We ran GGA-PBEsol on Ag$_{3}$Cu$_{3}$In$_{2}$ in Pmm2 (+1% uniaxial strain along [100]) and found that its density of states within about 0.2 eV of the Fermi energy is 0.286 states/eV per atom, its energy relative to the unstrained structure is 0.104 meV atom⁻¹ and its stress along the uniaxial loading direction (positive for tension) is 0.187 GPa.
When TiWAl6 in P4/mmm is calculated with GGA-PBEsol, the density of states within about 0.2 eV of the Fermi energy is 0.353 states/eV per atom, the Voigt–Reuss–Hill shear modulus is 97.50 GPa, the Young's modulus (Voigt–Reuss–Hill average) is 234.8 GPa, the elastic stiffness coefficient c$_{11}$ is 222.8 GPa, the elastic stiffness coefficient c$_{12}$ is 121.3 GPa and the elastic stiffness coefficient c$_{13}$ is 56.17 GPa.